formula & space group & case & method & remark & result \\
\hline
CuGeP3Si & Cm & - & GW (G₀W₀@HSE06) & - & calculated band gap 0.6 eV \\
Co2CuLa & R-3m & - & r²SCAN & - & Néel point 656 K \\
MnPTa & P-62m & - & r²SCAN & - & Curie–Weiss temperature -874 K \\
Au3BZr5 & P6_3/mcm & - & r²SCAN & - & V_zz(Au) 17.3 ×10²¹ V/m²; gold electric field gradient (EFG) asymmetry parameter 0.53; magnitude of C_Q(Au) 228 MHz; highest pure quadrupole resonance frequency of gold 119 MHz \\
AsCoO6Pt & P-31c & - & HSE06 & - & calculated band gap 1.0 eV \\
Hf4Co2In4Sn & P2/m & - & r²SCAN+SOC & - & magnetic anisotropy constant K 0.033 MJ/m³; E_MCA 0.022 meV per magnetic atom \\
BaF4ORu & Pbcm & - & r²SCAN & - & per-axis rms displacement of Ba atoms from equilibrium at 298 K 0.099 Å; per-axis rms displacement of Ru atoms from equilibrium at 298 K 0.077 Å; per-axis rms displacement of O atoms from equilibrium at 298 K 0.098 Å; per-axis rms displacement of F atoms from equilibrium at 298 K 0.120 Å \\
body-centered cubic Nb(110)/orthorhombic FeSe2(101) stack & - & - & r²SCAN+rVV10 with HSE06 band edges & this method failed a lab check: a barrier's change between two metals on one substrate & Φ_Bn 0.72 eV; Φ_Bp 0.83 eV \\
amorphous Sb10Te90 & - & - & r²SCAN with HSE06's shift & - & calculated optical band gap (Tauc) 0.727 eV; RI at 1550 nm 4.683 \\
GaGeSr & P6_3/mmc & - & r²SCAN & - & visible light transmittance of a 10 nm film 37 % \\
NbPd6Pt2 & C2/m & - & r²SCAN & - & V_zz(Pt) -9.15 ×10²¹ V/m²; platinum electric field gradient (EFG) asymmetry parameter 0.32 \\
LaMgY2 & P4mm & - & r²SCAN & - & magnitude of C_Q(Mg) 0.588 MHz; highest pure quadrupole resonance frequency of magnesium 0.172 MHz \\
BaMo2O16P4 & P2_1/c & at 300 K & r²SCAN+U & - & frequency ω at which the normalized cumulative κ_L reaches 50% 71 cm⁻¹; frequency ω at which the normalized cumulative κ_L reaches 90% 274 cm⁻¹ \\
Ir2Ni3Rh4 & C2/m & 193Ir Mössbauer spectrum & r²SCAN & - & quadrupolar splitting for Ir 0.67 mm/s; V_zz(Ir) 4.22 ×10²¹ V/m²; iridium electric field gradient (EFG) asymmetry parameter 0.45 \\
CrB-type NiB(110) deposited on hexagonal CaTa4O11(10-12) & - & - & r²SCAN+rVV10 & this method failed a lab check: work of separation & W_sep 1.09 J m-2 \\
Ni5PtZn6 & Cmmm & - & r²SCAN & - & V_zz(Pt) 12.6 ×10²¹ V/m²; platinum electric field gradient (EFG) asymmetry parameter 0.18 \\
amorphous Co–Hf–B (74 at.% Co, 13 at.% Hf and 13 at.% B) & - & - & r²SCAN & a learned potential made the glass; the density missed its lab check & mean coordination by solid-angle shells 12.175; mean bond length by solid-angle shells 2.52 Å \\
Pd2Pt3Rh2 & C2/m & - & r²SCAN & - & V_zz(Pd) 0.55 ×10²¹ V/m² \\
IrLiO8S2 & C2/m & - & r²SCAN & - & magnitude of C_Q(Ir) 104 MHz; highest pure quadrupole resonance frequency of iridium 57.8 MHz \\
Sr2MnPd3Sb4 & P-4m2 & - & r²SCAN & - & Ranganathan–Ostoja-Starzewski anisotropy index 0.20 \\
SrAgAuSn2 & I-4m2 & 197Au Mössbauer spectrum & r²SCAN & - & quadrupolar splitting for Au -0.29 mm/s; V_zz(Au) -2.76 ×10²¹ V/m²; gold electric field gradient (EFG) asymmetry parameter 0.00 \\
Cr2CuO6 & P-1 & - & r²SCAN & - & Curie–Weiss temperature -119 K \\
NO2SrTa & Cc & - & r²SCAN & - & per-axis rms displacement of Sr atoms from equilibrium at 298 K 0.083 Å; per-axis rms displacement of Ta atoms from equilibrium at 298 K 0.053 Å; per-axis rms displacement of O atoms from equilibrium at 298 K 0.089 Å; per-axis rms displacement of N atoms from equilibrium at 298 K 0.080 Å \\
SiNF & Pmn21 & - & r²SCAN+rVV10 & - & upper bound on the polarization switching barrier 283 meV/atom; upper limit on the depth of the polar energy well 253 meV/atom; intrinsic coercive field E_c (upper bound) 115 MV/cm \\